First-principles data

When NiO8ICl in R3 is calculated with r²SCAN, the m$_e$* is 0.80 m_0.